DFT results

r²SCAN gives Zr substituting for Ir in IrO2 [P42/mnm] (1 in 8) (remark: doubtful) an energy of substitution of -7.1 eV.

AM05 predicts that a tetragonal VCu2(110) slab [I4/mmm, #139] (8.8 Å film) (remark: doubtful: it includes the strain energy of another functional's geometry) has a surface energy per unit area of 2.5 J/m^2.

r²SCAN+rVV10 gives the (110) surface of NiCu2Al3 [P4/mmm] (10.4 Å film) a work function Φ of 4.7 eV.

MACE-MPA-0 (machine-learned potential) gives tetragonal Ba2SrAlO [P4/mmm, #123] a bulk modulus of 35 GPa.

PBEsol+SOC predicts that a cubic dimanganese arsenide(110) slab [F-43m, #216] (5.8 Å film) (remark: doubtful: the run may have ended in a false, metastable or unconverged electronic or spin state) has a surface energy per unit area of 2.3 J/m^2.

MS-PBEl predicts that Br substituting for Se (3-fold site) in Sb8Se3 [C2/m] (1 in 9) has a mean density of states in a window of roughly ±0.4 eV centred on E_F of 0.261 states/eV per atom.

r²SCAN+D3(BJ) predicts that the (100) surface of In2Al3N5 [C2] (14.6 Å film) has an ionization potential (IP) of 4.1 eV.

SevenNet-0 (machine-learned potential) gives Co_Zn (site 2 of 3) in orthorhombic Ba2Zn4In3Sn [C222, #21] (1 in 12) an energy of substitution of 1.1 eV.

HSE predicts that Va_Ag^0 (site 1 of 5) in tetragonal Ag12InAl3 [P4/mmm, #123] (32-atom cell, from the pure elements) (remark: doubtful: it includes the strain energy of another functional's geometry) has an E_form of 0.5 eV.

GGA-PBEsol predicts that cubic PtCu3 [Pm-3m, #221] has an average volume per atom of 12 Å^3/atom.

HSE predicts that Nb_Ta (site 2 of 2) in trigonal K2BaTa3O9 [P-3m1, #164] (1 in 6) has a mean density of states in a window of roughly ±0.4 eV centred on E_F of 0.128 states/eV per atom.

GGA-PBEsol predicts that PdAu2Sn4 [C2/m] (remark: without LO-TO splitting) has a highest-frequency Γ mode without LO–TO splitting of 176 cm⁻¹.

rev-vdW-DF2 predicts that monoclinic Sb4SeS2Te3 [Cm, #8] has a lattice constant a of 7.171 Å, a cell parameter along the b axis of 4.138 Å, a unit cell dimension c of 19.49 Å, a calculated density of 5.862 g/cm^3, a mean nearest-neighbor separation of 2.882 Å and an average distance between Se and its 3 nearest neighbours of 2.831 Å.

HSE06+D3(BJ) gives a two-dimensional crystal of monoclinic Pt4S2Se3Te3 [Cm, #8] (1 layer) a calculated electronic band gap of 0.6 eV.

HSEsol predicts that triclinic AgZnGaS3 [P1, #1] has a calculated electronic band gap of 1.8 eV.

GGA-PBEsol predicts that monoclinic SnAu2SbBi2 [Cm, #8] has a lattice constant a of 7.989 Å, a cell parameter along the b axis of 4.634 Å, a unit cell dimension c of 9.116 Å, a calculated density of 10.85 g/cm^3, a mean nearest-neighbor separation of 2.865 Å and an average distance between Sn and its 4 nearest neighbours of 2.869 Å.

PET-OMat-S (machine-learned potential) predicts that trigonal Cr2Nb2C3Si [P3m1, #156] has a bulk modulus of 209 GPa.

GGA-PBEsol gives a tetragonal RbMnSe2(100) slab [I-4m2, #119] (5.9 Å film) a surface energy per unit area of 0.5 J/m^2.

r²SCAN predicts that monoclinic YAuBi2 [C2/m, #12] has a mean density of states in a window of roughly ±0.4 eV centred on E_F of 0.390 states/eV per atom.

GGA-PBEsol gives a monoclinic CuHgInTe3(010) slab [Cm, #8] (6.7 Å film) an EA of 4.0 eV.

PET-OMat-S (machine-learned potential) gives a neutral S vacancy (next to 1 V and 2 W) in NbWV2S8 [Pmm2] (24-atom cell, from the pure elements) (remark: doubtful: it includes the strain energy of another functional's geometry) an E_form of 3.0 eV.

r²SCAN gives TiAu9 [C2/m] an enthalpy of formation of -0.1 eV atom⁻¹.

HSE predicts that Hf_Ta^0 in a sheet of Hf2TaSe6 (36-atom cell) has a mean density of states in a window of roughly ±0.4 eV centred on E_F of 0.280 states/eV per atom.

v2-sregTM predicts that N_i^0 in orthorhombic LaY3Te4 [Cmmm, #65] (48-atom cell) has a mean density of states in a window of roughly ±0.4 eV centred on E_F of 0.589 states/eV per atom.

LC-ωPBE predicts that monoclinic Zn4SSe3 [Cm, #8] has a median optical transition energy E_med of 11.76 eV.

HSE predicts that a tetragonal MnPd4(001) slab [I4/m, #87] (7.8 Å film) (remark: not the ground state; doubtful: it includes the strain energy of another functional's geometry) has a surface energy per unit area of 1.5 J/m^2.

GGA-PBEsol gives Va_O^0 (site 2 of 3) in monoclinic La6NO5 [C2/m, #12] (36-atom cell, from the pure elements) an E_form of 6.7 eV.

GGA-PBEsol gives vanadium substituting for La in rhombohedral lanthanum aluminate (1 in 8) an energy of substitution of 5.6 eV.

mBEEF predicts that the (100) surface of ZrNi2In5 [I4/mmm] (10.8 Å film) has a work function Φ of 4.4 eV.

GGA-PBEsol gives tetragonal rubidium uranate [I4/mmm, #139] an average volume per atom of 19 Å^3/atom.

PET-MAD-S 1.6 (machine-learned potential) predicts that hexagonal Nb3Ti3Ge2Si [P-62m, #189] has a Hill-averaged shear modulus G_H of 87.19 GPa, a Hill Young's modulus E_H of 220.5 GPa, an elastic stiffness c11 of 273.0 GPa, an elastic stiffness c12 of 93.19 GPa, an elastic stiffness c13 of 108.5 GPa and an elastic stiffness c33 of 240.1 GPa.

r²SCAN+SOC gives a neutral Pd vacancy (site 1 of 6) in Pd15AuSn4 [P4/mmm] (40-atom cell) a mean density of states in a window of roughly ±0.4 eV centred on E_F of 0.514 states/eV per atom.